First-principles data

monoclinic hafnia, silicon–copper complex (Si_Hf–Cu_i), charge +2, spin 1/2, about C1 symmetry, nucleus: Hf with 7 O at 2.04 to 2.26 Å, 3.97 Å from the atom with the most spin by DD-PBE0 on HSE06 geometries -> net spin on the atom (in its Voronoi cell) 0.003 electrons
4H-silicon carbide, sulfur–vacancy complex (S_C–V_Si), 4H polytype, charge 0, spin 1, on the hexagonal site of C and the hexagonal site of Si, about Cs symmetry, nucleus: Si with 4 C at 1.82 to 1.92 Å, 3.69 Å from the atom with the most spin, mean of 2 alike by PBEsol on HSE06 geometries -> net spin on the atom (in its Voronoi cell) 0.013 electrons
hexagonal lanthana, silicon–vacancy complex (Si_La–V_O), charge +2, spin 1/2, on the O site with 6 La at a mean 2.73 Å, about Cs symmetry, nucleus: La with 6 O at 2.35 to 2.71 Å, with the most spin by HSE -> net spin on the atom (in its Voronoi cell) 0.195 electrons, net s spin on the atom (in its PAW sphere) 0.005 electrons, net p spin on the atom (in its PAW sphere) 0.014 electrons, net d spin on the atom (in its PAW sphere) 0.032 electrons, net f spin on the atom (in its PAW sphere) 0.008 electrons
diamond cubic silicon [Fd-3m], substitutional gold atom paired with a vanadium interstitial defect, charge -1, spin 3/2, about C3v symmetry, nucleus: Si with 3 Si at 2.34 to 2.35 Å, 1 Au at 2.46 Å and 1 V at 2.72 Å, 2.72 Å from the atom with the most spin, mean of 3 alike by DD-PBE0 on HSE06 geometries (remark: sensitive to the k-mesh) -> net spin on the atom (in its Voronoi cell) 0.009 electrons
rutile stannic oxide, substitutional calcium on the tin site, charge 0, spin 1, about C2v symmetry, nucleus: Sn with 6 O at 2.06 to 2.07 Å, 3.63 Å from the atom with the most spin, mean of 2 alike by PBEsol on HSE06 geometries -> net spin on the atom (in its Voronoi cell) -0.001 electrons
sinoite (disilicon dinitride oxide), boron–oxygen complex (B_Si–O_N), charge -1, spin 1/2, about C1 symmetry, nucleus: Si with 1 O at 1.65 Å and 3 N at 1.69 to 1.75 Å, 3.07 Å from the atom with the most spin by DD-PBE0 on HSE06 geometries (remark: this charge is never the stable one) -> net spin on the atom (in its Voronoi cell) 0.037 electrons
HfSiO4 [I41/amd], Mn on Hf's site, charge 0, spin 3/2, about C2v symmetry, nucleus: Si with 4 O at 1.63 to 1.64 Å, 3.68 Å from the atom with the most spin, mean of 2 alike by DD-PBE0 on HSE06 geometries -> net spin on the atom (in its Voronoi cell) 0.003 electrons
zinc-blende gallium(III) arsenide, substitutional chromium on the gallium site, charge -1, spin 2, about Cs symmetry, nucleus: Ga with 4 As at 2.41 to 2.46 Å, 4.07 Å from the atom with the most spin by PBEsol on HSE06 geometries -> net spin on the atom (in its Voronoi cell) 0.022 electrons
wurtzite gallium(III) nitride, calcium–magnesium complex (Ca_Ga–Mg_Ga), charge 0, spin 1, about C1 symmetry, nucleus: Ga with 4 N at 1.92 to 1.95 Å, 1.93 Å from the atom with the most spin by HSE -> net spin on the atom (in its Voronoi cell) -0.007 electrons, net s spin on the atom (in its PAW sphere) -0.006 electrons, net p spin on the atom (in its PAW sphere) -0.012 electrons, net d spin on the atom (in its PAW sphere) 0.009 electrons
corundum (aluminum oxide), nitrogen–silicon complex (N_O–Si_Al), charge +1, spin 1/2, about C1 symmetry, nucleus: Si with 5 O at 1.77 to 1.91 Å and 1 N at 1.80 Å, part of the defect, 1.8 Å from the atom with the most spin by HSE -> net spin on the atom (in its Voronoi cell) -0.003 electrons, net s spin on the atom (in its PAW sphere) -0.004 electrons, net p spin on the atom (in its PAW sphere) -0.007 electrons, net d spin on the atom (in its PAW sphere) 0.002 electrons
monoclinic zirconium dioxide, substitutional platinum on the zirconium site, charge -3, spin 1/2, about C1 symmetry, nucleus: Zr with 7 O at 2.08 to 2.31 Å and 1 Pt at 2.79 Å, 2.79 Å from the atom with the most spin by HSE (remark: this charge is never the stable one) -> net spin on the atom (in its Voronoi cell) 0.006 electrons, net d spin on the atom (in its PAW sphere) 0.004 electrons
HZO (HfZrO4) [Pc], aluminum–lanthanum complex (Al_Hf–La_Hf), polar orthorhombic phase, Hf and Zr in alternate (001) planes, charge -1, spin 1/2, about C1 symmetry, nucleus: Hf with 7 O at 2.08 to 2.20 Å, 3.55 Å from the atom with the most spin by HSE (remark: this charge is never the stable one) -> net spin on the atom (in its Voronoi cell) -0.002 electrons, net d spin on the atom (in its PAW sphere) -0.002 electrons
zinc-blende SiGe [F-43m], Nb on Si's site, an ordered alloy, charge -1, spin 1, about Td symmetry, nucleus: Si with 4 Ge at 2.40 Å, 6.79 Å from the atom with the most spin, mean of 12 alike, the lower in isotropic coupling's size of 2 such by PBEsol on HSE06 geometries -> net spin on the atom (in its Voronoi cell) 0.001 electrons
diamond (carbon), substitutional manganese atom, charge +1, spin 1, about C3v symmetry, nucleus: C with 4 C at 1.54 to 1.55 Å, 2.97 Å from the atom with the most spin, mean of 12 alike by r2SCAN on HSE06 geometries -> net spin on the atom (in its Voronoi cell) -0.002 electrons
diamond-cubic germanium [Fd-3m], vacancy–hydrogen complex (V_Ge–H_i), at the measured lattice, charge 0, spin 1/2, about Cs symmetry, nucleus: Ge with 4 Ge at 2.45 to 2.47 Å, 4.17 Å from the atom with the most spin, mean of 2 alike by PBEsol on HSE06 geometries (remark: probably depends on the cell's size; sensitive to the k-mesh) -> net spin on the atom (in its Voronoi cell) 0.033 electrons
quartz (silicon dioxide) [P3_221], nitrogen–sulfur complex (N_O–S_O), charge 0, spin 1/2, about C1 symmetry, nucleus: Si with 3 O at 1.61 to 1.62 Å and 1 N at 1.69 Å, 1.69 Å from the atom with the most spin by HSE -> net spin on the atom (in its Voronoi cell) 0.008 electrons, net s spin on the atom (in its PAW sphere) -0.004 electrons, net p spin on the atom (in its PAW sphere) -0.005 electrons, net d spin on the atom (in its PAW sphere) 0.008 electrons